DFT results

* step CH3OH* + Br* → CH3O* + HBr* on Mo(321) with a preadsorbed Br coverage of 6.3 nm⁻², simulation cell of 1.11 nm² in the surface plane: rev-vdW-DF2 (remark: this method missed its lab check on clean surfaces' barriers; it binds differently on the clean surface) TS energy shift, covered minus clean surface, gas-referenced 0.82 eV
* step NH3* + F* → NH2* + HF* on Ir(211) with a preadsorbed F coverage of 12.8 nm⁻², simulation cell of 1.09 nm² in the surface plane: optB88-vdW//rev-vdW-DF2 (remark: the same calculation in rev-vdW-DF2 missed its lab check on clean surfaces' barriers; it binds differently on the clean surface) TS energy shift, covered minus clean surface, gas-referenced 0.56 eV
* reaction Ru(Me-amd)2(CO)2* + O* → Ru(CH3NC(CH3)NCH2)(Me-amd)(CO)2* + OH* on Ru(0001) precovered with 7.5 O per nm², 1.59 nm² cell, Me-amd: N,N'-dimethylacetamidinate: rev-vdW-DF2 (remark: this method missed its lab check on clean surfaces' barriers; the clean surface was searched harder than the layer; the clean surface's cell may differ in width) TS energy shift, covered minus clean surface, gas-referenced 2.27 eV
* the reaction H2O2* → OOH* + H* on Rh(111) precovered with 3.0 PF3 per nm², 1.01 nm² cell: rev-vdW-DF2 (remark: this method missed its lab check on clean surfaces' barriers; only an estimate, as no saddle converged; the clean surface's value is doubtful; further bonds break past the saddle) TS energy shift, covered minus clean surface, gas-referenced -0.03 eV